Computed values

| Compound | Symmetry | Case | Functional | Result |
|---|---|---|---|---|
| hexagonal CuNiSb2Sr2 | P-6m2 | +1.2% biaxial strain in the (0001) plane | r2SCAN+rVV10 | density of states within about 0.2 eV of the Fermi level 0.618 states/eV per atom; energy relative to the unstrained cell 3.691 meV/atom; mean in-plane stress, positive in tension 1.802 GPa |
| Hf2TiCN2 | I4/mmm | - | PET-OMat-S (machine-learned potential) | volume 11.3 Å³ per atom |
| tetragonal Co3Ni2Rh | P4/mmm | - | PBEsol | transverse speed of sound in a polycrystal 3.483 km/s; elastic Debye temperature 518.6 K |
| trigonal BaO6PtSe | P312 | - | r2SCAN+D3(BJ) | lowest optical phonon at the zone centre (negative if imaginary) 92.46 cm⁻¹; mean electronic relative permittivity 4.289; long-wavelength refractive index (mean over directions) 2.071; birefringence (extraordinary less ordinary index) -0.387 |
| orthorhombic CaPd2 | Imma | - | PET-OMat-S (machine-learned potential) | energy of formation -0.52 eV per atom |
| orthorhombic gallium vanadate | Cmcm | - | LDA | mean electron mass 2.98 electron masses |
| trigonal Cd8S5Te3 | P3m1 | - | Stillinger-Weber (force field) | bulk modulus 52 GPa |
| monoclinic InS3Si | C2/m | - | r2SCAN+D3(BJ) | hole mass (harmonic mean over directions) 1.169 m_e; shear modulus (Hill average) 16.62 GPa; Young's modulus (Hill average) 41.50 GPa; highest zone-centre vibration of the computed cell 614.0 cm⁻¹; Poisson's ratio (Hill average) 0.248 |